Calculated properties

With PBE+D3(BJ), we obtain for Ta₂W₂Se₇Te in #1 (uniaxial strain ε = +2.4% along [001]) (remark: doubtful: it relaxed to a cell whose proportions differ from the given one's by over 8%) a DOS near E_F (about ±0.4 eV) of 0.491 states/eV per atom, a total energy per atom referenced to zero strain of 4.910 meV atom⁻¹ and a uniaxial stress σ (positive in tension) of 3.293 GPa.